* CaTiN2 (space group Pmmn), electrons: r²SCAN+SOC (remark: The undoped crystal's own electrons and holes change the coefficient by 10 μV/K or more up to 10¹⁸ per cm³ at 900 K, and the second set's often at heavier doping and lower temperature too. Those values hang on the gap, and on giving electrons and holes the same relaxation time. r2SCAN usually makes a gap too narrow. HSE06 gives these bands a gap of 1.84 eV) thermoelectric power at 600 K and a carrier density of 1e+18 cm⁻³ -533 μV K⁻¹, thermoelectric power at 600 K and a carrier density of 1e+19 cm⁻³ -335 μV K⁻¹, thermoelectric power at 600 K and a carrier density of 1e+20 cm⁻³ -140 μV K⁻¹
* orthorhombic BaSnS$_3$ (space group Pnma, orthorhombic), holes in the valence band: HSE06+SOC thermoelectric power at 600 K and a carrier density of 1e+18 cm⁻³ 681 μV K⁻¹, thermoelectric power at 600 K and a carrier density of 1e+19 cm⁻³ 482 μV K⁻¹, thermoelectric power at 600 K and a carrier density of 1e+20 cm⁻³ 285 μV K⁻¹, thermoelectric power at 600 K and a carrier density of 1e+21 cm⁻³ 97 μV K⁻¹